* clean (101)-oriented anatase-type TiO<sub>2</sub> surface, C atom (bonded to 3 H and C; one of 3 alike) of intact adsorbed AlEt3, adsorbate coverage of 0.86 per nm²: PBEsol ΔSCF on r2SCAN+rVV10 geometries (remark: its lab check passed, but had no case like this; at best metastable, as a reacted form is lower) core-level C 1s binding energy (from the vacuum level of the adsorbate-free surface, calibrated to one measured line) 289.48 eV
* amorphous Si<sub>3</sub>N<sub>4</sub> terminated with 4.3 F and 4.3 NH per nm², C atom (in C2H3O2; bonded to 2 O and C) of reacted acetic acid (split into C2H3O2 (on Si) and H (on N)), adsorbate coverage of 0.86 per nm²: r2SCAN ΔSCF on r2SCAN+rVV10 geometries (remark: its lab check passed, but had no case like this; one small patch, and a learned potential made the glass; the surface is metastable, as it has a lower form; other products may be lower; less sure, as electrons probably drifted into a level that the hole pulls down) core-level C 1s binding energy (from the vacuum level of the adsorbate-free surface, calibrated to one measured line) 294.00 eV
* amorphous Si<sub>2</sub>N<sub>2</sub>O terminated with 1.7 NH<sub>2</sub>, 3.4 OH and 3.4 NH per nm², C atom (bonded to 3 H and N; one of 8 alike) of intact adsorbed Hf(NMe2)4, adsorbate coverage of 0.85 per nm²: HSE06 ΔSCF on r2SCAN+rVV10 geometries (remark: its lab check passed, but had no case like this; one small patch, and a learned potential made the glass; the surface is metastable, as it has a lower form) core-level C 1s binding energy (from the vacuum level of the adsorbate-free surface, calibrated to one measured line) 290.54 eV
* O/TiN(111) (1 ML in bulk-continuation N sites, 1/3 of the O present as OH), C atom (in C8H27HfN4; bonded to 3 H and N; one of 8 alike) of reacted Hf(NMe2)4 (turned into C8H27HfN4 (with H3 from the slab, on O)), adsorbate coverage of 0.62 per nm²: r2SCAN ΔSCF on r2SCAN+rVV10 geometries (remark: its lab check passed, but had no case like this; an idealized termination; other products may be lower; the hole is probably overscreened in this small cell) core-level C 1s binding energy (from the Fermi level, calibrated to one measured line) 287.33 eV
* clean GaAs(110) slab, C atom (bonded to H and 2 C, and to Ga of the surface) of intact adsorbed MgCp2, adsorbate coverage of 0.74 per nm²: PBEsol ΔSCF on r2SCAN+rVV10 geometries (remark: its lab check passed, but had no case like this; partly dissociated, with a bond stretched by over 18%) core-level C 1s binding energy (from the vacuum level of the adsorbate-free surface, calibrated to one measured line) 289.06 eV
* hydroxylated monoclinic HfO2(-111), with 2.3 terminal OH and 2.3 bridging OH per nm², C atom (in C10H14IrO4; bonded to H and 2 C; one of 2 alike) of the adsorbed product of the step O-H* + Ir(acac)3 → O-Ir(acac)2* + Hacac, coverage 0.76 per nm²: PBEsol ΔSCF on r2SCAN+rVV10 geometries (remark: its lab check passed, but had no case like this; the product may have lower forms) core-level C 1s binding energy (from the vacuum level of the adsorbate-free surface, calibrated to one measured line) 289.34 eV
* clean AlN(10-10) slab, C atom (in C9H24HfN3; bonded to 3 H and C; one of 3 alike) of reacted Hf(NEtMe)4 (split into C9H24HfN3 (on Al and N) and C3H8N (on Al)), adsorbate coverage of 0.59 per nm²: HSE06 ΔSCF on r2SCAN+rVV10 geometries (remark: its lab check passed, but had no case like this; other products may be lower) core-level C 1s binding energy (from the vacuum level of the adsorbate-free surface, calibrated to one measured line) 290.15 eV
* clean (110) surface of tungsten, C atom (bonded to H, O and C, and to 2 W of the surface) of intact adsorbed benzaldehyde, adsorbate coverage of 0.88 per nm²: RPBE ΔSCF on r2SCAN+rVV10 geometries (remark: its lab check passed, but had no case like this) core-level C 1s binding energy (from the Fermi level, calibrated to one measured line) 285.81 eV
* clean (111) surface of rhodium, C atom (bonded to H and 2 C, and to Rh of the surface; one of 4 alike) of intact adsorbed RuCp2, adsorbate coverage of 1.01 per nm²: PBEsol ΔSCF on r2SCAN+rVV10 geometries (remark: its lab check passed, but had no case like this; partly dissociated, with a bond stretched by over 18%; at best metastable, as a reacted form is lower) core-level C 1s binding energy (from the Fermi level, calibrated to one measured line) 283.83 eV
* clean (100) surface of silicon with p(2×2) ordering of buckled dimers, C atom (bonded to 2 H, N and C; C-N 1.46 Å, C-C 1.53 Å; one of 2 alike) of intact adsorbed Zr(NEtMe)4, adsorbate coverage of 0.42 per nm²: r2SCAN ΔSCF on r2SCAN+rVV10 geometries (remark: its lab check passed, but had no case like this; partly dissociated, with a bond stretched by over 18%) core-level C 1s binding energy (from the vacuum level of the adsorbate-free surface, calibrated to one measured line) 290.61 eV
* Si0.5Ge0.5(100)-(2×1), with one Cl on each dimer atom, C atom (in CH3; bonded to 3 H, and to Ge of the surface) of reacted GaMe3 (split into C2H6ClGa (with Cl from the slab, on Cl) and CH3 (on Ge)), coverage 0.82 per nm²: r2SCAN ΔSCF on r2SCAN+rVV10 geometries (remark: its lab check passed, but had no case like this; one random arrangement of the alloy; other products may be lower) core-level C 1s binding energy (from the vacuum level of the adsorbate-free surface, calibrated to one measured line) 289.40 eV
* Ru(0001), with a full layer of H in fcc hollows, C atom (bonded to 2 H and 2 C) of intact adsorbed (3-aminopropyl)triethoxysilane, coverage 0.63 per nm²: r2SCAN ΔSCF on r2SCAN+rVV10 geometries (remark: its lab check passed, but had no case like this; at best metastable, as a reacted form is lower; the hole is probably overscreened in this small cell) core-level C 1s binding energy (from the Fermi level, calibrated to one measured line) 285.25 eV